First-principles data

| Crystal | Space group | System | Method | Result |
|---|---|---|---|---|
| Be$_3$Zn$_4$Te$_7$ | R3m, #160 | point defect Bi$_\text{Te}$ (site 5 of 7), 3.57% Bi | DFT (r2SCAN) | length of lattice vector a 4.193 Å; lattice parameter c 72.02 Å; average bond length at the dopant site (4 nearest neighbors) 2.556 Å; per-atom volume change ΔV/V$_0$ 0.255 % |
| La$_2$ScZn$_3$Ga$_4$ | C222, #21 | - | DFT (r2SCAN) | length of lattice vector a 6.140 Å; b lattice parameter 6.141 Å; lattice parameter c 10.97 Å |
| ordered Hf$_{0.25}$Zr$_{0.75}$Se$_{0.25}$Te$_{1.75}$ | Pm, #6 | - | r2SCAN+D3(BJ) | length of lattice vector a 6.850 Å; b lattice parameter 3.958 Å; lattice parameter c 13.41 Å |
| NbPt$_2$Se$_3$Te$_3$ | Cm, #8 | - | r2SCAN+rVV10 | length of lattice vector a 19.11 Å; b lattice parameter 3.756 Å; lattice parameter c 6.303 Å; crystallographic density D$_x$ 8.096 g/cm3; mean distance to the closest neighbouring atom 2.588 Å; β angle of the conventional unit cell 90.40 degrees |
| MgTiZn$_2$ | - | film with its surfaces parallel to the (110) planes, about 9 Å thick | DFT-PBEsol | length of lattice vector a 4.453 Å; b lattice parameter 6.298 Å; mean distance to the closest neighbouring atom 2.665 Å; thickness excluding van der Waals radii 7.187 Å |
| Au$_3$Cu$_2$In | Cmmm, #65 | - | DFT (r2SCAN) | length of lattice vector a 4.339 Å; b lattice parameter 13.08 Å; lattice parameter c 6.845 Å; crystallographic density D$_x$ 14.24 g/cm3; mean distance to the closest neighbouring atom 2.688 Å; min. internuclear distance 2.637 Å |
| MnFe$_5$Co$_2$ | Cmm2, #35 | - | DFT-PBEsol | length of lattice vector a 2.771 Å; b lattice parameter 3.942 Å; lattice parameter c 15.83 Å; crystallographic density D$_x$ 8.683 g/cm3; mean distance to the closest neighbouring atom 2.406 Å; min. internuclear distance 2.399 Å |
| Ga3AlNAs3 | Pmm2 | Cd substituting for Ga (site 3 of 3), 1 in 12 | DFT (r2SCAN) | length of lattice vector a 3.726 Å; b lattice parameter 3.887 Å; lattice parameter c 10.70 Å; average bond length at the dopant site (4 nearest neighbors) 2.476 Å; per-atom volume change ΔV/V$_0$ 1.343 % |
| Pb$_3$SnSe$_4$ | Cmmm, #65 | point defect Na$_\text{Pb}$ (site 1 of 2), 1 in 12 | DFT-PBEsol | length of lattice vector a 8.512 Å; b lattice parameter 12.10 Å; lattice parameter c 4.283 Å; average bond length at the dopant site (6 nearest neighbors) 3.054 Å; per-atom volume change ΔV/V$_0$ -1.130 % |
| TaRh$_4$Al$_5$ | P4/mmm, #123 | point defect Zn$_\text{Al}$ (site 1 of 3), 1 in 20 | DFT (r2SCAN) | length of lattice vector a 2.956 Å; lattice parameter c 15.86 Å; average bond length at the dopant site (8 nearest neighbors) 2.587 Å; per-atom volume change ΔV/V$_0$ -0.053 % |
| Pb$_4$SnS$_3$Se$_2$ | Cm, #8 | - | DFT (r2SCAN) | length of lattice vector a 14.14 Å; b lattice parameter 4.261 Å; lattice parameter c 10.48 Å |
| BaSr$_5$O$_6$ | C2/m, #12 | point defect S$_\text{O}$ (site 1 of 2), 1 in 18 | DFT (r2SCAN) | length of lattice vector a 6.499 Å; b lattice parameter 11.22 Å; lattice parameter c 6.488 Å; average bond length at the dopant site (6 nearest neighbors) 2.820 Å; per-atom volume change ΔV/V$_0$ 3.474 % |
| MgGe2O5 | C2/c | Sb substituting for Ge (4-fold site), 1 in 8 | DFT (r2SCAN) | length of lattice vector a 7.241 Å; b lattice parameter 8.211 Å; lattice parameter c 7.109 Å; average bond length at the dopant site (4 nearest neighbors) 1.967 Å; per-atom volume change ΔV/V$_0$ 2.625 % |
| FrNa$_2$P | Pmmn, #59 | point defect As$_\text{P}$, 1 in 8 | DFT (r2SCAN) | length of lattice vector a 4.992 Å; b lattice parameter 7.072 Å; lattice parameter c 7.489 Å; average bond length at the dopant site (6 nearest neighbors) 3.003 Å; per-atom volume change ΔV/V$_0$ 0.778 % |
| ZnSnPAs | I212121 | Be substituting for Zn, 1 in 8 | DFT (r2SCAN) | length of lattice vector a 5.715 Å; b lattice parameter 5.736 Å; lattice parameter c 11.49 Å; average bond length at the dopant site (4 nearest neighbors) 2.278 Å; per-atom volume change ΔV/V$_0$ -1.539 % |
| In$_6$TeS$_3$Se$_2$ | P3m1, #156 | point defect As$_\text{S}$ (site 2 of 3), 1 in 9 | r2SCAN+D3(BJ) | length of lattice vector a 4.022 Å; lattice parameter c 24.72 Å; average bond length at the dopant site (3 nearest neighbors) 2.603 Å; per-atom volume change ΔV/V$_0$ -0.192 % |